Calculations on AlGeTe (P-3m1) with the study of doping limits (r2SCAN+rVV10, against HSE06's band edges) yield a p-type doping limit above the valence-band top of -0.51 eV.
Calculations on Ag2ZnGeSe4 (I-42m) with the study of doping limits (r2SCAN, against HSE06's band edges) yield a p-type doping limit above the valence-band top of -0.10 eV and a n-type doping limit below the conduction-band bottom of 0.07 eV.
With the study of doping limits (r2SCAN, against HSE06's band edges), we obtain for Ba5Sr7Sc2In2Ir4O24 (P2) a p-type doping limit above the valence-band top of -1.24 eV and a n-type doping limit below the conduction-band bottom of 2.07 eV.
Calculations on monoclinic InGaO3 with the study of doping limits (r2SCAN, against HSE06's band edges) yield a p-type doping limit above the valence-band top of 0.82 eV.
With the study of doping limits (r2SCAN+rVV10, against HSE06's band edges), we obtain for In2Ga4SeS5 (Cc) a p-type doping limit above the valence-band top of -0.17 eV, a n-type doping limit below the conduction-band bottom of -0.06 eV and a higher doping limit of -0.06 eV.
Calculations on Cs2NdTbTe4 (P2/m) with the study of doping limits (r2SCAN, against HSE06's band edges) yield a p-type doping limit above the valence-band top of -0.47 eV and a n-type doping limit below the conduction-band bottom of -0.96 eV.
With the study of doping limits (r2SCAN, against HSE06's band edges), we obtain for Y3CuSnS7 (P63) a p-type doping limit above the valence-band top of 0.44 eV, a n-type doping limit below the conduction-band bottom of 0.81 eV and a lower doping limit of 0.44 eV.
With the study of doping limits (r2SCAN+rVV10, against HSE06's band edges), we obtain for BaSrS2 (R-3m) a p-type doping limit above the valence-band top of -0.27 eV and a n-type doping limit below the conduction-band bottom of -1.47 eV.
Calculations on Ru2ZrGe (Fm-3m) with the study of doping limits (r2SCAN+rVV10, against HSE06's band edges) yield a p-type doping limit above the valence-band top of -1.68 eV and a n-type doping limit below the conduction-band bottom of 0.41 eV.
With the study of doping limits (r2SCAN, against HSE06's band edges), we obtain for Zn3TeSe2 (P3m1) a p-type doping limit above the valence-band top of -0.91 eV and a n-type doping limit below the conduction-band bottom of -0.17 eV.
With the study of doping limits (r2SCAN, against HSE06's band edges), we obtain for MgSnAs2 (P-4m2) a p-type doping limit above the valence-band top of 0.48 eV and a n-type doping limit below the conduction-band bottom of -0.73 eV.
With the study of doping limits (r2SCAN, against HSE06's band edges), we obtain for Sm2MgPdO6 (P21/c) a p-type doping limit above the valence-band top of 1.05 eV.
With the study of doping limits (r2SCAN, against HSE06's band edges), we obtain for Be8Se3S5 (P3m1) a p-type doping limit above the valence-band top of -1.05 eV and a n-type doping limit below the conduction-band bottom of 0.98 eV.
Calculations on NaLuSc2In2Se6 (Cmcm) with the study of doping limits (r2SCAN+rVV10, against HSE06's band edges) yield a p-type doping limit above the valence-band top of -0.44 eV and a n-type doping limit below the conduction-band bottom of 1.01 eV.
With the study of doping limits (r2SCAN, against HSE06's band edges), we obtain for Cd3WN4 (I-42m) a p-type doping limit above the valence-band top of 1.00 eV, a n-type doping limit below the conduction-band bottom of -0.61 eV and a higher doping limit of 1.00 eV.
With the study of doping limits (r2SCAN, against HSE06's band edges), we obtain for CuGaAl2S5 (C2) a p-type doping limit above the valence-band top of 0.73 eV, a n-type doping limit below the conduction-band bottom of 1.16 eV and a lower doping limit of 0.73 eV.
With the study of doping limits (r2SCAN, against HSE06's band edges), we obtain for Sn2GeO6 (P42/mnm) a p-type doping limit above the valence-band top of 0.73 eV and a n-type doping limit below the conduction-band bottom of -1.99 eV.
With the study of doping limits (r2SCAN, against HSE06's band edges), we obtain for Hg3ZnSe4 (I-42m) a p-type doping limit above the valence-band top of -0.05 eV and a n-type doping limit below the conduction-band bottom of -0.85 eV.
With the study of doping limits (r2SCAN+rVV10, against HSE06's band edges), we obtain for Li4CdGe2Te2Se5 (Cc) a p-type doping limit above the valence-band top of 0.99 eV, a n-type doping limit below the conduction-band bottom of 0.97 eV and a lower doping limit of 0.97 eV.
With the study of doping limits (r2SCAN, against HSE06's band edges), we obtain for SrAgTiTaO6 (R3) a p-type doping limit above the valence-band top of 1.76 eV and a n-type doping limit below the conduction-band bottom of 1.88 eV.
With the study of doping limits (r2SCAN, against HSE06's band edges), we obtain for spinel CdGa2O4 (Fd-3m) a p-type doping limit above the valence-band top of 2.52 eV and a n-type doping limit below the conduction-band bottom of -0.56 eV.
With the study of doping limits (r2SCAN+rVV10, against HSE06's band edges), we obtain for ReTeS (F-43m) a p-type doping limit above the valence-band top of -1.42 eV and a n-type doping limit below the conduction-band bottom of -0.55 eV.
Calculations on Ge3Si3N8 (P-6) with the study of doping limits (r2SCAN, against HSE06's band edges) yield a p-type doping limit above the valence-band top of 0.15 eV and a n-type doping limit below the conduction-band bottom of 0.38 eV.
With the study of doping limits (r2SCAN, against HSE06's band edges), we obtain for MgAl4SiAs6 (P-421m) a p-type doping limit above the valence-band top of 0.79 eV, a n-type doping limit below the conduction-band bottom of 0.60 eV and a lower doping limit of 0.60 eV.
Calculations on InGaTe2 (R3m) with the study of doping limits (r2SCAN+rVV10, against HSE06's band edges) yield a p-type doping limit above the valence-band top of -0.87 eV and a n-type doping limit below the conduction-band bottom of -0.26 eV.
Calculations on CsAlTe2 (C2/c) with the study of doping limits (r2SCAN, against HSE06's band edges) yield a p-type doping limit above the valence-band top of -0.41 eV and a n-type doping limit below the conduction-band bottom of 0.43 eV.
Calculations on NaScSe2 (R-3m) with the study of doping limits (r2SCAN, against HSE06's band edges) yield a p-type doping limit above the valence-band top of -0.19 eV, a n-type doping limit below the conduction-band bottom of -0.52 eV and a higher doping limit of -0.19 eV.
With the study of doping limits (r2SCAN+rVV10, against HSE06's band edges), we obtain for Pb2MgSe3 (P-3m1) a p-type doping limit above the valence-band top of -1.08 eV and a n-type doping limit below the conduction-band bottom of 0.24 eV.
With the study of doping limits (r2SCAN+rVV10, against HSE06's band edges), we obtain for BaSrTeSe (R3m) a p-type doping limit above the valence-band top of -0.38 eV, a n-type doping limit below the conduction-band bottom of -1.48 eV and a higher doping limit of -0.38 eV.
Calculations on Ca5In2Sb6 (Pbam) with the study of doping limits (r2SCAN+rVV10, against HSE06's band edges) yield a p-type doping limit above the valence-band top of -0.57 eV and a n-type doping limit below the conduction-band bottom of -0.32 eV.
With the study of doping limits (r2SCAN+rVV10, against HSE06's band edges), we obtain for CuPSe2 (P21/c) a p-type doping limit above the valence-band top of -1.18 eV and a n-type doping limit below the conduction-band bottom of 0.38 eV.
With the study of doping limits (r2SCAN, against HSE06's band edges), we obtain for LiAlSi2As4 (Pmn21) a p-type doping limit above the valence-band top of 0.30 eV, a n-type doping limit below the conduction-band bottom of 0.33 eV and a lower doping limit of 0.30 eV.